intermetallic Sc₂HfGa (space group P3̄m1, #164) / r²SCAN / shear modulus 47 GPa / Young's modulus 118 GPa
Hg₅Zr₁₁N₇ (mercury zirconium nitride) (space group R3m, #160) / r²SCAN / bulk modulus 148 GPa
MoIrPd (space group P2/m) / r²SCAN / bulk modulus 265 GPa
MoFeGe (molybdenum iron germanide) (space group F4̄3m, #216), (331)-oriented surface, without spin polarization / r²SCAN / surface energy 2.75 J/m2
lithium disilicate (space group P2/c, #13) / r²SCAN / bulk modulus 73 GPa
RbSnSb (space group P63mc) / HSE06 / theoretical least direct gap 0.69 eV / theoretical band gap with spin-orbit coupling 0.54 eV
BiSbO₃ (space group P2₁/c, #14) / r²SCAN / volume 16.7 Å³/atom
La₄Ga₆O₁₅ (lanthanum gallium oxide) (space group Ima2, #46) / HSE06 / theoretical least direct gap 4.73 eV / theoretical band gap with spin-orbit coupling 4.72 eV
Cu₇ScAl₆O₁₄ (copper scandium aluminum oxide) (space group R3̄, #148) / HSEsol / magnetic moment 0.00 μB/atom
Rb₃BAs₂ (space group C2/c, #15) / r2SCAN+rVV10 / magnetic moment 0.00 μB/atom
intermetallic IrSn₃ (space group Cmce, #64) / r²SCAN / magnetic moment 0.00 μB/atom
Ca2TaN3 (space group Cmc21) / r²SCAN / density 5.18 g/cm³ / energy above competing phases -137 meV/atom / cohesive energy 5.89 eV/atom
Cs₂Sc₄O₇ (cesium scandium oxide) (space group P2₁/c, #14) / r2SCAN+rVV10 / shear modulus 36 GPa / Young's modulus 96 GPa
YAgO₂ (yttrium silver oxide) (space group R3̄m, #166) / TASK / theoretical excess of the least direct gap over the band gap in TASK 0.91 eV
intermetallic Ti₂TcFe(201) slab (space group P4/mmm, #123) / r²SCAN / work function 3.65 eV
Hf₃Te₄ (hafnium telluride) (space group P6₃/m, #176) / r2SCAN+rVV10 / shear modulus 33 GPa / Young's modulus 83 GPa